Calculated properties

formula  space group  functional  result
MgRu  P63/mmc, No. 194  r²SCAN  atomic volume 16.5 Å^3/atom
Cu3ZrO5  P63/mmc, No. 194  r²SCAN  formation energy -1.43 eV/atom
HfNbCu2  P4mm  r²SCAN  atomic volume 15.7 Å^3/atom
Mg2Cr5C3  P21/m, No. 11  r²SCAN  theoretical energy gap 0.00 eV
NaMnMoO4F  C2/c  r²SCAN+U  crystal density 3.58 g/cm³; ΔE vs. competing phases 7 meV atom⁻¹
MgNi3Mn2O8  Imm2  r²SCAN+U  site magnetic moment (max.) 2.64 μ_B; saturation magnetisation μ_0M_s 0.00 T; E(lowest non-FM order) − E(FM) -43.9 meV per magnetic atom
MoSe  Pmm2  PET-MAD, harmonic, on a structure that the potential relaxed and DFT didn't  MLIP-predicted lowest ω_opt(Γ) (< 0 if imaginary) 2 cm-1; maximum phonon frequency at Γ from a machine-learned interatomic potential (no NAC) 351 cm-1; lowest vibrational wavenumber among modes that double the unit cell (machine-learned force field, negative when imaginary) -40 cm-1; largest imaginary phonon frequency from a machine-learning potential (given as negative, 0 if none) -40 cm-1; MLIP maximum phonon frequency 351 cm-1
Ni5CuSbSe2  I-4m2, No. 119  r²SCAN  crystal density 7.96 g/cm³; ΔE vs. competing phases 78 meV atom⁻¹; cohesive energy (E_coh) 4.01 eV/atom; electronic density of states at the Fermi level N(EF) 0.63 per eV per atom